First-principles data

[r2SCAN] Zr2Be4H3 (P6/mmm): formation energy = -0.33 eV atom⁻¹